DFT results

Crystal & Symmetry & System & measured & Method & Result \\
\hline
WMo3S6Se2 & Pm & -1% uniaxial strain along [010] & - & PBE0@PBE & theoretical Eg (direct) 2.559 eV \\
Zr₃AlC₂ MAX phase & - & - & density = 5.77 g/cm³ (theoretical density from lattice parameters), a = 3.333 Å (312 MAX phase) & r²SCAN & density 5.616 g/cm3; ⟨dNN⟩ 2.417 Å; cell length a 3.336 Å; c-axis lattice parameter 19.92 Å; mean radius of the first coordination shell around the zirconium site 2.326 Å \\